{"formula": "ZrInGeTe", "sg": "P4/nmm", "xc": "r2SCAN", "total magnetic moment per atom [μB per atom]": 0.0}
{"formula": "B4AsP3", "sg": "P-43m", "xc": "r2SCAN", "total magnetic moment per atom [μB per atom]": 0.0}
{"formula": "CsBaP (cesium barium phosphide)", "sg": "P4/nmm", "xc": "r2SCAN", "total magnetic moment per atom [μB per atom]": 0.0}
{"formula": "MgCoFe4O8 (magnesium cobalt iron oxide)", "sg": "F-43m", "xc": "r2SCAN+U", "total magnetic moment per atom [μB per atom]": 1.2}
{"formula": "Rb-Na-Au-Bi compound RbNa2Au3Bi2", "sg": "R-3m", "xc": "HSEsol", "total magnetic moment per atom [μB per atom]": 0.0}
{"formula": "Ac2InSe4Cl", "sg": "C2/m", "xc": "r2SCAN+rVV10", "total magnetic moment per atom [μB per atom]": 0.0}
{"formula": "NaFe3N (sodium iron nitride)", "sg": "P4mm", "xc": "r2SCAN", "total magnetic moment per atom [μB per atom]": 0.0}
{"formula": "Li3ZnAlS4", "sg": "C2221", "xc": "r2SCANh", "total magnetic moment per atom [μB per atom]": 0.0}
{"formula": "Y2Ru2BeB3", "sg": "Pc", "xc": "r2SCAN", "total magnetic moment per atom [μB per atom]": 0.0}
{"formula": "Be2(BO3)(OH)·H2O", "sg": "P1", "xc": "r2SCAN+rVV10", "total magnetic moment per atom [μB per atom]": 0.0}
{"formula": "BaMo2O5(SeO3)2", "sg": "Cmc21", "xc": "r2SCAN", "total magnetic moment per atom [μB per atom]": 0.0}
{"formula": "Nb3Ir", "sg": "Pm-3n", "xc": "PBE", "total magnetic moment per atom [μB per atom]": 0.0}